Simulation summary

Formula  Space group  System  Method  Remark  Result
wurtzite AlN  P63mc  Mg on Al's site, in its lowest form at each charge  DD-r2SCAN  not checked against measurements  relaxation volume (charge 0) 5.4 Å³; slope of the formation energy with tensile biaxial strain in the (001) plane (charge 0) -182 meV/%; slope of the formation energy with tensile strain under uniaxial stress along [100] (charge 0) -65 meV/%
bare TiN(100)  -  reaction [CH3O]* + Ru(EtCp)2 → EtCp* + [CH3O]Ru(EtCp) (Ru(EtCp)2 = bis(ethylcyclopentadienyl)ruthenium) at a full inhibitor layer of trimethoxy(phenyl)silane (bound by SiPh(OMe)3 → SiC8H11O2* + CH3O*; 1.1 per nm²), 1.78 nm² cell  rev-vdW-DF2//r2SCAN+rVV10  not checked against measurements  reaction energy (from the separated reactants to the separated products) 3.51 eV
removal of one hydrogen atom from an isolated SiHBr2I molecule to leave SiBr2I  -  -  r2SCAN-D4//ωB97X-D3(BJ)  not checked against measurements  bond dissociation energy at 0 K 3.44 eV
reaction Al(CH3CH(CH2)CH3)2(acac)* → Al(CH3CH(CH2)CH3)(acac)* + CH3CH(CH2)CH3* on Al-terminated RuAl(100)  -  acac: acetylacetonate  r2SCAN+rVV10//rev-vdW-DF2  this method puts whole depositions too far uphill  reaction energy (each species adsorbed separately) -0.06 eV
SiO2 (amorphous, surface OH: 4.1 nm⁻²)  -  band of the symmetric C-H stretch of CH2 bonded to two C (mixed with the symmetric C-H stretch of CH3 bonded to O; one mode per cell) at the reacting site after the step O-H* + Si(nPr)(OMe)3 → O-Si(nPr)(OMe)2* + MeOH, in-plane cell area of 1.5 nm²  r2SCAN+rVV10  such values missed their lab check in r2SCAN+rVV10; one small patch, and a learned potential made the glass; the product may have lower forms  harmonic wavenumber 3010 cm-1; anharmonic wavenumber (Morse estimate) 2880 cm-1; harmonic wavenumber with D in place of H 2190 cm-1
non-crystalline In–Ga–Zn oxide with [In]:[Ga]:[Zn] = 2:3:1  -  O atom (bonded to 2 In, 1 Ga and 1 Zn; 3.94 Å from the defect) at an O vacancy (charge 0; the missing O was bonded to 1 In and 2 Ga; nearest metals Ga at 1.4 Å, Ga at 1.7 Å, In at 2.3 Å, Ga at 3.5 Å and Zn at 3.6 Å)  r²SCAN  not checked against measurements; a learned potential made the glass; with the core hole its sign may differ  initial-state O 1s binding-energy shift (relative to its element's mean in the defect-free film) -0.01 eV; initial-state O 1s binding-energy shift (relative to the same atom without the defect) 0.12 eV
Al-terminated Al3Ti(110) slab with Ag substituted at one Al site 5.4 Å below the surface  -  -  RPBE on rescaled rev-vdW-DF2 geometries  the same calculation in rev-vdW-DF2 missed its lab check on pure metals  substitution energy (Ag taken from solid Ag, Al returned to solid Al) 1.03 eV
PtAl2  Fm-3m  fluorite-type structure, in tension along [100], other stresses relaxed  r²SCAN  past the first instability in r2SCAN  strain energy (at 40% tensile strain) 614.0 meV/atom; strain energy (at 42.5% tensile strain) 688.8 meV/atom; strain energy (at 45% tensile strain) 765.7 meV/atom; strain energy (at 47.5% tensile strain) 844.2 meV/atom; strain energy (at 50% tensile strain) 923.6 meV/atom; strain energy (at 52.5% tensile strain) 1003.6 meV/atom